Computed values

* RbHf6(CN2)2F21 (space group Cm, No. 8): r2SCANh, of the electrons alone, at long wavelengths birefringence 0.282, refractive index 1.556